DFT results

When Ba4Nb2O9 in #164 is calculated with DFT-r2SCAN, the stiffness coefficient c11 is 167 GPa, the stiffness coefficient c12 is 58.9 GPa, the stiffness coefficient c13 is 51.1 GPa, the stiffness coefficient c33 is 120 GPa, the stiffness coefficient c44 is 41.8 GPa and the stiffness coefficient c14 is 2.2 GPa.
We ran DFT-r2SCAN on Ni7B3 in P63mc and found that its stiffness coefficient c11 is 347 GPa, its stiffness coefficient c12 is 189 GPa, its stiffness coefficient c13 is 208 GPa, its stiffness coefficient c33 is 296 GPa and its stiffness coefficient c44 is 85.0 GPa.
We ran DFT-r2SCAN on Sr2Cu5Al5 in Amm2 and found that its stiffness coefficient c44 is 37.4 GPa, its stiffness coefficient c55 is 62.2 GPa and its stiffness coefficient c66 is 40.6 GPa.
We ran r2SCAN+U+rVV10 on FeWO4Cl in #129 and found that its stiffness coefficient c11 is 153 GPa, its stiffness coefficient c12 is 50.2 GPa, its stiffness coefficient c13 is 34.2 GPa, its stiffness coefficient c33 is 28.3 GPa, its stiffness coefficient c44 is 7.4 GPa and its stiffness coefficient c66 is 38.3 GPa.
When BaZr(AsO4)2 in C2/m is calculated with DFT-r2SCAN, the stiffness coefficient c46 is -13.3 GPa.
When Cs2ZnP2Se6 in #2 is calculated with r2SCAN+rVV10, the stiffness coefficient c24 is -2.8 GPa, the stiffness coefficient c25 is -1.5 GPa, the stiffness coefficient c26 is -2.3 GPa, the stiffness coefficient c34 is -4.0 GPa, the stiffness coefficient c35 is -2.3 GPa and the stiffness coefficient c36 is 1.5 GPa.
When La4RuAu3 in #6 is calculated with DFT-r2SCAN, the stiffness coefficient c11 is 99.4 GPa, the stiffness coefficient c12 is 54.3 GPa, the stiffness coefficient c13 is 51.9 GPa, the stiffness coefficient c22 is 89.1 GPa, the stiffness coefficient c23 is 58.4 GPa and the stiffness coefficient c33 is 85.7 GPa.
We ran r2SCAN+U on V2O3 in #1 and found that its stiffness coefficient c45 is 2.3 GPa, its stiffness coefficient c46 is -0.6 GPa and its stiffness coefficient c56 is 2.7 GPa.
We ran DFT-r2SCAN on Ti3Ta2B6 in #65 and found that its stiffness coefficient c11 is 572 GPa, its stiffness coefficient c12 is 104 GPa, its stiffness coefficient c13 is 150 GPa, its stiffness coefficient c22 is 543 GPa, its stiffness coefficient c23 is 125 GPa and its stiffness coefficient c33 is 470 GPa.
We ran DFT-r2SCAN on Ca3MgO4 in #65 and found that its stiffness coefficient c44 is 88.0 GPa, its stiffness coefficient c55 is 77.1 GPa and its stiffness coefficient c66 is 88.9 GPa.
We ran r2SCAN+rVV10 on C24H48N2O2 in P-1 and found that its stiffness coefficient c44 is 10.4 GPa, its stiffness coefficient c55 is 7.1 GPa, its stiffness coefficient c66 is 5.6 GPa, its stiffness coefficient c14 is 0.1 GPa, its stiffness coefficient c15 is 0.0 GPa and its stiffness coefficient c16 is -0.5 GPa.
We ran r2SCAN+U on YMnO4 in #141 and found that its stiffness coefficient c11 is 227 GPa, its stiffness coefficient c12 is 53.7 GPa, its stiffness coefficient c13 is 90.5 GPa, its stiffness coefficient c33 is 332 GPa, its stiffness coefficient c44 is 52.7 GPa and its stiffness coefficient c66 is 16.2 GPa.
When Cr4SiSe8 in F-43m is calculated with DFT-r2SCAN, the stiffness coefficient c11 is 89.9 GPa, the stiffness coefficient c12 is 38.9 GPa and the stiffness coefficient c44 is 33.2 GPa.
We ran DFT-r2SCAN on Ba2GaF8 in P-1 and found that its stiffness coefficient c11 is 75.7 GPa, its stiffness coefficient c12 is 41.8 GPa, its stiffness coefficient c13 is 43.5 GPa, its stiffness coefficient c22 is 83.9 GPa, its stiffness coefficient c23 is 42.8 GPa and its stiffness coefficient c33 is 67.4 GPa.
When Cs2KCeF6 in #225 is calculated with r2SCAN+U, the stiffness coefficient c11 is 68.4 GPa, the stiffness coefficient c12 is 13.1 GPa and the stiffness coefficient c44 is 9.2 GPa.
When SrCaPtZn in #38 is calculated with DFT-r2SCAN, the stiffness coefficient c44 is 24.7 GPa, the stiffness coefficient c55 is 19.7 GPa and the stiffness coefficient c66 is 21.2 GPa.
We ran DFT-r2SCAN on MgCu6Al8 in #148 and found that its stiffness coefficient c11 is 199 GPa, its stiffness coefficient c12 is 71.9 GPa, its stiffness coefficient c13 is 47.1 GPa, its stiffness coefficient c33 is 264 GPa, its stiffness coefficient c44 is 56.3 GPa and its stiffness coefficient c14 is -0.6 GPa.
We ran DFT-r2SCAN on YHfGa6 in P4/mmm and found that its stiffness coefficient c11 is 147 GPa, its stiffness coefficient c12 is 60.7 GPa, its stiffness coefficient c13 is 57.7 GPa, its stiffness coefficient c33 is 145 GPa, its stiffness coefficient c44 is 35.0 GPa and its stiffness coefficient c66 is 35.8 GPa.
We ran DFT-r2SCAN on La3Ni4Si4 in #71 and found that its stiffness coefficient c44 is 50.5 GPa, its stiffness coefficient c55 is 30.0 GPa and its stiffness coefficient c66 is 39.0 GPa.
We ran DFT-r2SCAN on Ca3In2Ge3O12 in #230 and found that its stiffness coefficient c11 is 224 GPa, its stiffness coefficient c12 is 82.9 GPa and its stiffness coefficient c44 is 57.3 GPa.
We ran DFT-r2SCAN on Y5P4S in #87 and found that its stiffness coefficient c16 is 19.0 GPa.
When C4H16Fe3N4Se4 in #15 is calculated with r2SCAN+rVV10, the stiffness coefficient c46 is -2.9 GPa.
We ran r2SCAN+rVV10 on Cs2CoS2 in #72 and found that its stiffness coefficient c11 is 35.6 GPa, its stiffness coefficient c12 is 17.5 GPa, its stiffness coefficient c13 is 15.9 GPa, its stiffness coefficient c22 is 46.0 GPa, its stiffness coefficient c23 is 12.1 GPa and its stiffness coefficient c33 is 64.5 GPa.
We ran r2SCAN+rVV10 on C10H9CdNO8 in P-1 and found that its stiffness coefficient c45 is 2.6 GPa, its stiffness coefficient c46 is -1.8 GPa and its stiffness coefficient c56 is -0.6 GPa.
We ran r2SCAN+U on RbCuFe(PO4)2 in #14 and found that its stiffness coefficient c11 is 94.3 GPa, its stiffness coefficient c12 is 60.2 GPa, its stiffness coefficient c13 is 41.5 GPa, its stiffness coefficient c22 is 163 GPa, its stiffness coefficient c23 is 66.5 GPa and its stiffness coefficient c33 is 193 GPa.
When LaRh2Bi2 in #11 is calculated with DFT-r2SCAN (remark: elastically unstable), the stiffness coefficient c11 is 131 GPa, the stiffness coefficient c12 is 76.1 GPa, the stiffness coefficient c13 is 89.8 GPa, the stiffness coefficient c22 is 109 GPa, the stiffness coefficient c23 is 80.1 GPa and the stiffness coefficient c33 is 129 GPa.
We ran DFT-r2SCAN on Sr2ScAlS5 in #36 and found that its stiffness coefficient c44 is 26.4 GPa, its stiffness coefficient c55 is 40.3 GPa and its stiffness coefficient c66 is 36.0 GPa.
When Mn2Co in #74 is calculated with DFT-r2SCAN, the stiffness coefficient c44 is 71.0 GPa, the stiffness coefficient c55 is 123 GPa and the stiffness coefficient c66 is 128 GPa.
We ran DFT-r2SCAN on U2RuC2 in I4/mmm and found that its stiffness coefficient c11 is 247 GPa, its stiffness coefficient c12 is 177 GPa, its stiffness coefficient c13 is 102 GPa, its stiffness coefficient c33 is 385 GPa, its stiffness coefficient c44 is 27.2 GPa and its stiffness coefficient c66 is 85.7 GPa.
We ran DFT-r2SCAN on PdSnSb in P21/c and found that its stiffness coefficient c11 is 102 GPa, its stiffness coefficient c12 is 47.7 GPa, its stiffness coefficient c13 is 78.3 GPa, its stiffness coefficient c22 is 187 GPa, its stiffness coefficient c23 is 68.8 GPa and its stiffness coefficient c33 is 149 GPa.
We ran r2SCAN+U on BaMn(PO4)F2 in #14 and found that its stiffness coefficient c11 is 135 GPa, its stiffness coefficient c12 is 47.3 GPa, its stiffness coefficient c13 is 89.3 GPa, its stiffness coefficient c22 is 111 GPa, its stiffness coefficient c23 is 57.4 GPa and its stiffness coefficient c33 is 123 GPa.
When BaMg2(BO3)2 in #2 is calculated with DFT-r2SCAN, the stiffness coefficient c11 is 133 GPa, the stiffness coefficient c12 is 64.0 GPa, the stiffness coefficient c13 is 69.8 GPa, the stiffness coefficient c22 is 160 GPa, the stiffness coefficient c23 is 61.5 GPa and the stiffness coefficient c33 is 71.3 GPa.